Calculated properties

Within HSE06 hybrid DFT, Cd5STe4 (R3m) (-1.6% uniaxial strain along [1-100]) is found to have a lowest optical phonon at the zone centre (negative if imaginary) of 22.08 cm⁻¹.

Within B3LYP, CsAlSe3 (Cc) (+1.6% biaxial strain in the (001) plane) is found to have a lowest optical phonon at the zone centre (negative if imaginary) of 15.35 cm⁻¹.

sodium sulfhydrate (#11) (lattice fixed to that of NaHSe) was studied in HSE06 hybrid DFT, where its lowest optical phonon at the zone centre (negative if imaginary) equals 73.73 cm⁻¹.

BaSiSe3 (C2/m) was studied in r2SCAN meta-GGA, where its lowest optical phonon at the zone centre (negative if imaginary) equals 33.83 cm⁻¹, its mean electronic relative permittivity equals 5.341 and its long-wavelength refractive index (mean over directions) equals 2.311.

Sc2AgF8 (#12) was studied in PET-MAD-S 1.6 (machine-learned potential), where its lowest optical phonon at the zone centre (negative if imaginary) equals 74.74 cm⁻¹.

Within PET-OMAD-S (machine-learned potential), CaRhGe3 (#107) is found to have a lowest optical phonon at the zone centre (negative if imaginary) of 92.62 cm⁻¹.

Within r2SCAN meta-GGA, PbMgC2O6 (#148) is found to have a lowest optical phonon at the zone centre (negative if imaginary) of 82.81 cm⁻¹.

Fe6AlGaSi4 (#139) was studied in r2SCAN meta-GGA, where its lowest optical phonon at the zone centre (negative if imaginary) equals 146.9 cm⁻¹.

Within HSE06 hybrid DFT, calcium thioaluminate (#97) is found to have a lowest optical phonon at the zone centre (negative if imaginary) of 66.23 cm⁻¹.

AuInAg2 (#123) was studied in HSE06 hybrid DFT, where its lowest optical phonon at the zone centre (negative if imaginary) equals 64.00 cm⁻¹.

SiGe2 (Imm2) was studied in MACE-MPA-0 (machine-learned potential), where its lowest optical phonon at the zone centre (negative if imaginary) equals 96.11 cm⁻¹.

Within DFT (PBEsol), c-boron nitride ([111] axis strained uniaxially by -1%) is found to have a lowest optical phonon at the zone centre (negative if imaginary) of 1049 cm⁻¹, a mean lattice thermal conductivity at 300 K of 916.4 W/(m K), a lattice thermal conductivity across the c axis at 300 K of 901.8 W/(m K), a lattice thermal conductivity along the c axis at 300 K of 945.6 W/(m K) and a mean lattice thermal conductivity at 300 K with a single isotope of each element of 1915 W/(m K). As measured, unstrained BN (cubic, F-43m) has a thermal conductivity of 6 W/(cm K) (300 K) and a thermal conductivity of 740 W/(m K) (296 K). As measured, unstrained BN (zincblende, F-43m) has a thermal conductivity of 7.6 W/(cm K) (298 K).

Within r2SCAN meta-GGA, AgZn2GaO4 (#121) is found to have a lowest optical phonon at the zone centre (negative if imaginary) of 68.09 cm⁻¹.

wurtzite-derived Mg2SbN3 ([001] axis strained uniaxially by -0.8%) was studied in DFT (PBEsol), where its lowest optical phonon at the zone centre (negative if imaginary) equals 133.8 cm⁻¹, its mean lattice thermal conductivity at 300 K equals 36.99 W/(m K) and its mean lattice thermal conductivity at 300 K with a single isotope of each element equals 38.31 W/(m K).

Within DFT (PBEsol), CsKBe2Br6 (#8) (-1.5% isotropic strain within the (100) plane) is found to have a lowest optical phonon at the zone centre (negative if imaginary) of 14.25 cm⁻¹, a mean electronic relative permittivity of 3.018 and a long-wavelength refractive index (mean over directions) of 1.737.

Within DFT (PBEsol), Ge2Sn3 (#160) (+4.5% isotropic strain within the (0001) plane) is found to have a lowest optical phonon at the zone centre (negative if imaginary) of 27.98 cm⁻¹.

Ru5PdSi4 (#123) was studied in DFT (PBEsol), where its lowest optical phonon at the zone centre (negative if imaginary) equals 59.78 cm⁻¹, its resistivity from phonons at 300 K (in the basal plane) equals 13.93 μΩ cm, its resistivity from phonons at 300 K (along c) equals 79.91 μΩ cm, its electron-phonon coupling constant λ equals 0.606 and its electrons' mean free path at 300 K equals 8.705 nm.

YV2Ge2 (I4/mmm) was studied in DFT (PBEsol), where its lowest optical phonon at the zone centre (negative if imaginary) equals 133.2 cm⁻¹, its resistivity from phonons at 300 K (in the basal plane) equals 17.00 μΩ cm, its resistivity from phonons at 300 K (along c) equals 39.01 μΩ cm, its electron-phonon coupling constant λ equals 0.196 and its electrons' mean free path at 300 K equals 9.335 nm.

Cd5SSe3Te (#160) was studied in SevenNet-l3i5 (machine-learned potential), where its lowest optical phonon at the zone centre (negative if imaginary) equals 21.63 cm⁻¹.

Within DFT (PBEsol), Zr2CO (#99) is found to have a lowest optical phonon at the zone centre (negative if imaginary) of 68.63 cm⁻¹.

LaTaN2Se (P4mm) was studied in DFT (PBEsol), where its lowest optical phonon at the zone centre (negative if imaginary) equals 105.1 cm⁻¹.

copper(I) tetracyanoborate (#215) (-4.5% [001] uniaxial strain, lateral dimensions fixed) was studied in DFT (PBEsol), where its lowest optical phonon at the zone centre (negative if imaginary) equals 45.15 cm⁻¹, its mean electronic relative permittivity equals 3.375, its long-wavelength refractive index (mean over directions) equals 1.837 and its birefringence (extraordinary less ordinary index) equals -0.036.

Within MACE-MPA-0 (machine-learned potential), Ba2CuO3 (#71) (-1.5% isotropic strain within the (001) plane) is found to have a lowest optical phonon at the zone centre (negative if imaginary) of 87.26 cm⁻¹.

Within DFT (PBEsol), PtSi2 (#58) is found to have a lowest optical phonon at the zone centre (negative if imaginary) of 84.42 cm⁻¹.

TaNbN2 (Pmma) was studied in DFT (PBEsol), where its lowest optical phonon at the zone centre (negative if imaginary) equals 135.5 cm⁻¹, its electron-phonon coupling constant λ equals 0.185 and its electrons' mean free path at 300 K equals 14.11 nm.

NaInTiF6 (P312) was studied in PET-MAD-S 1.6 (machine-learned potential), where its lowest optical phonon at the zone centre (negative if imaginary) equals 42.14 cm⁻¹.

Within DFT (PBEsol), Mg2Cd3ZnS6 (#115) is found to have a lowest optical phonon at the zone centre (negative if imaginary) of 39.84 cm⁻¹, a mean electronic relative permittivity of 5.430, a mean lattice thermal conductivity at 300 K of 9.378 W/(m K), a lattice thermal conductivity across the c axis at 300 K of 10.47 W/(m K), a lattice thermal conductivity along the c axis at 300 K of 7.204 W/(m K) and a mean lattice thermal conductivity at 300 K with a single isotope of each element of 9.676 W/(m K).

Within DFT (PBEsol), La2ScInN4 (P4/mmm) is found to have a lowest optical phonon at the zone centre (negative if imaginary) of -419.1 cm⁻¹.

Within MACE-MPA-0 (machine-learned potential), Pd2AgSb (Fm-3m) is found to have a lowest optical phonon at the zone centre (negative if imaginary) of 91.83 cm⁻¹.

BiInSb2S6 (Cm) (at 4 GPa) was studied in rVV10, where its lowest optical phonon at the zone centre (negative if imaginary) equals 55.53 cm⁻¹.

Y6C2NO3 (#12) was studied in SevenNet-0 (machine-learned potential), where its lowest optical phonon at the zone centre (negative if imaginary) equals 107.3 cm⁻¹.

Al2Sc3N5 (#12) was studied in r2SCAN meta-GGA, where its lowest optical phonon at the zone centre (negative if imaginary) equals 141.9 cm⁻¹.